First-principles data

When the gas-phase ion-pair formation e⁻ + GeH2(thf) → GeH2⁻ + THF⁺ + e⁻ (thf: tetrahydrofuran) is calculated with CCSD(T)//ωB97X-D3(BJ) (remark: not checked against measurements), the thermodynamic threshold energy at 0 K is 9.12 eV.

We ran ωB97M-V/C-PCM//B3LYP-D4 on the aqueous cleavage of the Si-N bond of SiCl(OH)2-NHSiH3 (a cluster model of nitride with leftover Cl) by water (3 further explicit waters, in pure water, associative path) (remark: this method missed its lab check) and found that its free energy of the pre-reaction complex with respect to the isolated reactants at 25 °C is 7.9 kJ/mol, its ΔG‡(TS1) vs. separated reactants (Si–O formation, 25 °C) is 38.6 kJ/mol, its free energy of intermediate 1 (adduct) at 25 °C with respect to the separated reactants is 23.9 kJ/mol, its ΔG(separated reactants → adduct Int2) at 25 °C is 60.5 kJ/mol, its Int3 adduct free energy vs. free reactants (25 °C) is -9.2 kJ/mol and its ΔG‡ of TS4 (Si–N bond scission) measured from the separated reactants at 25 °C is 8.3 kJ/mol.

When Gd,Ta-codoped polar orthorhombic HfO2 (Pca2₁) with 6.25% Gd and 6.25% Ta on the cation sites (stress-free, one quasi-random Hf28Gd2Ta2O64 cell, uniform polarization reversal with the polar and spacer layers swapping roles) is calculated with LDA (remark: not checked against measurements), the E_reversed − E_initial (dopants fixed in place) is -1.9 meV per formula unit and the ferroelectric polarization Ps along c, half of the total reversal 2P_s is 56.3 μC cm⁻².

We ran PBEsol on the NbOI2-type NbOCl2 monolayer (at +2% strain along the halogen-bridged axis with the other axis held, relaxed from a polar start) (remark: not checked against measurements) and found that its calculated bandgap energy is 0.74 eV.

We ran r2SCAN on an O atom (bonded to 1 In and 2 Ga; 2.77 Å from the defect) at an O vacancy holding one H (charge -1; as H on metal; the missing O was bonded to 1 Ga and 2 Zn; nearest metals Ga at 1.8 Å, Zn at 2.1 Å, Zn at 2.6 Å, In at 2.9 Å and Ga at 3.1 Å) in amorphous InGaZnO4 of low density (5.53 g/cm³) (remark: such values missed their lab check; a learned potential made the glass; the structure isn't a minimum in HSE06; it may ionize in a larger cell; metals trap two of the electrons, and in HSE06 such forms are almost never as stable as charge +1; includes a lasting rearrangement of the glass) and found that its nuclear quadrupole coupling constant C_Q of ¹⁷O is 4.89 MHz and its asymmetry parameter η of the electric field gradient tensor is 0.47.

When wurtzite GaN with Ca on 8.33% of the cation sites and Ge on 8.33% of the cation sites (stress-free, one quasi-random Ga40Ca4Ge4N48 cell, lowest unconstrained path found for polarization reversal in 48 formula units) is calculated with r²SCAN+rVV10 (remark: not checked against measurements), the ferroelectric switching barrier is 95.3 meV per formula unit.

When gaseous Rh(O)H⁺ (quartet, cation of: hydridooxorhodium) is calculated with ωB97X-D3(BJ), the d(Rh–O) is 1.700 Å, the d(Rh–H) is 1.521 Å and the angle H-Rh-O is 88 deg.

When the reaction Rh(acac)(cod)(g) + 63/2 O3(g) → Rh(s) + 11 CO2(g) + 2 CO(g) + 63/2 O2(g) + 19/2 H2O(g) (acac: acetylacetonate, cod: 1,5-cyclooctadiene) is calculated with r²SCAN+rVV10//rev-vdW-DF2 (remark: this method missed its lab check, putting depositions too far uphill), the electronic energy change of the reaction, ΔE is -118.54 eV, the reaction Gibbs energy at 200 °C with all gaseous species at partial pressures of 1 bar is -133.49 eV, the reaction Gibbs energy at 300 °C with all gaseous species at partial pressures of 1 bar is -136.67 eV and the reaction Gibbs energy at 400 °C with all gaseous species at partial pressures of 1 bar is -139.77 eV.

When Si–O bond cleavage in the silicon oxynitride cluster model Si(NH2)3-OSiH3 by HF in aqueous solution (3 further explicit waters, etchant at 1 mol/L, associative path) is calculated with r²SCAN-D4/SMD//B3LYP-D4 (remark: this method missed its lab check), the free energy of the pre-reaction complex with respect to the isolated reactants at 25 °C is 0.2 kJ/mol, the ΔG at 25 °C from the separated reactants to the first transition state (Si–O bond formation with hydrogen transfer) is 25.3 kJ/mol, the free energy of intermediate 1 (adduct) at 25 °C with respect to the separated reactants is -14.6 kJ/mol, the free energy at 25 °C of the second activated complex (2 hydrogen transfers) relative to the sum of the individual reactant free energies is -21.5 kJ/mol, the ΔG(separated reactants → adduct Int2) at 25 °C is -66.6 kJ/mol and the Gibbs free energy of TS3 (Si-F bond formation) relative to the separated reactants at 25 °C is -19.6 kJ/mol.

We ran PBE0-D3(BJ)//ωB97X-D3(BJ) on the gas-phase reaction Al(CH3CH(CH3)O)(CH3)2 + Si(OCH3)(OSiH3)3 → Al(OSi(OSiH3)3)(CH3)2 + CH3CH(CH3)OCH3 (second reactant: a molecular model of a methoxy group; surface modeled: silica) (remark: not checked against measurements; the new group bends back onto the metal, which a surface may not allow) and found that its enthalpy change of the reaction at 298 K is -47.6 kJ/mol.

When an isolated pair of neutral P and Cr atoms (lowest electronic state found, head-on collision, by centre-of-mass energy) is calculated with scalar-relativistic Hartree-Fock (remark: not checked against measurements), the distance of closest approach at 1000 eV is 0.4549 Å and the distance of closest approach at 3000 eV is 0.2988 Å.

We ran r2SCAN on an O atom (bonded to 2 Ga and 2 Zn; 2.81 Å from the defect) at interstitial H (charge -1; as H on metal; nearest metals Ga at 1.5 Å, Ga at 2.3 Å, Zn at 2.5 Å, Zn at 3.0 Å and Ga at 3.1 Å) in amorphous In-Ga-Zn oxide (In:Ga:Zn = 1:1:4) (remark: not checked against measurements; a learned potential made the glass; usually not the lowest form at this charge; without the cell's charged background, about 0.2 eV higher per unit of positive charge; with the core hole its sign may differ) and found that its initial-state oxygen 1s core-electron binding energy minus its mean value in the film without defects is 0.15 eV and its initial-state O 1s core-level shift (CLS) from the same atom's binding energy in the pristine structure is -0.30 eV.

When InCl3 + CH3 → InCl2 + CH3Cl (abstraction, gas phase) is calculated with ωB97X-D3(BJ), the entropy of activation at 298 K with respect to the free reactants (doublet channel, 1 bar standard state) is -102.0 J/(mol K) and the change in zero-point energy on going from the free reactants to the doublet transition state is 11.0 kJ/mol.

When randomly placed Al vacancies in IrAl (Pm-3m) (11.8 per 100 lattice sites, or 24% of the Al sites) is calculated with r²SCAN on PBEsol geometries, the approximate percentage of the projected density of states at EF on Ir atoms is 99 % and the approximate percentage of the projected density of states at EF on Al atoms is 1 %.

We ran RPBE//r²SCAN+rVV10 on the reaction Ti(NMe2)4 → Ti(NMe2)3* + NMe2* (dissociative adsorption) on (2×2)-O/Ru(0001) with 1/4 ML of O at hcp sites (1.01 nm² cell) (remark: not checked against measurements) and found that its reaction energy at the most stable site found, from separated reactants to product is 0.59 eV.

We ran ωB97M-V//ωB97X-D3(BJ) on the gas-phase dissociation AlF3(py)⁻ → AlF2(py)⁻ + F (py: pyridine) (remark: not checked against measurements; a ground state's spin is unsure; spin-contaminated) and found that its dissociation energy at 0 K is 7.33 eV.